Compound & Symmetry & System & Functional & Remark & Result \\
\hline
o-HfO2 & Pca2_1 & Mg substitutional on Hf (Mg_Hf), net spin moment: 0 μB for charge 0, 1 μB for charge -1 & DD-r2SCAN & one charge is never the lowest (negative U) & charge-state transition level (0/1-) referenced to the VBM 1.84 eV; charge-state transition level (0/1-) under the CBM 5.03 eV \\
SiO2(101) (α-cristobalite, 4.9 single silanols/nm²) & - & reaction O-Al(iBu)2* → O-AlH(iBu)* + Me2C=CH2 (β-hydride elimination; following O-H* + Al(iBu)3 → O-Al(iBu)2* + isobutane; the grafted Al is bonded to one O and one OH of the surface), cell area 1.63 nm² & HSE06-D3(BJ)//r2SCAN+rVV10 with a ωB97M-V cluster correction & not checked against measurements; a higher saddle may lie on the way & activation energy Ea 1.93 eV; reverse barrier height measured from the adsorbed product state 0.68 eV \\